Calculated properties

Within r2SCAN + one-dimensional multiphonon theory with HSE06 coupling, a fluorine-for-oxygen substitution next to the oxygen vacancy in m-HfO2 (at O sites with 3 Hf neighbors (average 2.08 Å) and 3 Hf neighbors (average 2.08 Å), spin moment 1 μB in the +2 charge state and 0 μB in the +1 charge state, with the +1 charge state in a metastable structure) (remark: the pair isn't bound at some charges; other routes probably dominate; such values missed their lab check badly, and real capture can be far faster) is found to have a direct multiphonon-emission cross section for conduction-band electron capture at room temperature, q = +2 of 7.2e-16 cm².